Computed values

crystal, case, method, remark, "ΔE_B(O 1s, initial state) with respect to the pristine-film O average [eV]", initial-state O 1s core-level shift (CLS) from the same atom's binding energy in the pristine structure [eV]
amorphous In-Ga-Zn-O (In:Ga:Zn = 2:1:2), "O atom (bonded to 2 Ga and 2 Zn; 2.35 Å from the defect) at interstitial H (charge -1; as H on metal; nearest metals Ga at 1.7 Å, Ga at 1.8 Å, In at 2.7 Å, Zn at 3.0 Å and Ga at 3.3 Å)", DFT (r2SCAN), "not checked against measurements; a learned potential made the glass; usually not the lowest form at this charge; without the cell's charged background, about 0.2 eV higher per unit of positive charge; with the core hole its sign may differ", -0.09, -0.49